Calculated properties

Calculations on the Li_Hf defect in m-HfO2 (total spin moment of 3 μB in the +2 charge state and 2 μB in the +1 charge state) with HSE06 (remark: the same atoms are lower as another defect; the spin is unsure; the host also self-traps holes; such energies were too low in their lab check) yield a vertical photoionization energy (hole release from charge +2) of 1.51 eV.